Calculated properties

| Formula | Space group | Method | Remark | Density of states within about 0.2 eV of the Fermi level [states/eV per atom] | Largest spin moment on one atom [μB] |
|---|---|---|---|---|---|
| V2Zn5Fe | C222 | r2SCAN | doubtful: two programs disagree under PBEsol | 0.604 | 1.450 |